Calculated properties

When Nb(CH$_3$O)$_5$* + H* → Nb(CH$_3$O)$_4$* + CH$_3$OH* on Si-terminated NbSi$_2$(10$\bar{1}$2) is calculated with rev-vdW-DF2 (remark: the barrier may be far too high, as the path may not begin at the reactant's lowest pose), the length of the breaking Nb-O bond in the transition state is 2.35 angstrom, the r(O···H) of the newly forming bond in the transition structure is 1.26 angstrom, the imaginary frequency of the transition state (magnitude, rigid slab) is 1170 cm^-1, the net atomic Bader charges summed over the adsorbate in the transition state is -1.35 e and the ZPE(TS) − ZPE(reactant state) is -0.07 eV.